crystal  symmetry  method  volume per atom [Å³ per atom]
Sr2CoVO6  Fm-3m  HSE06  10.8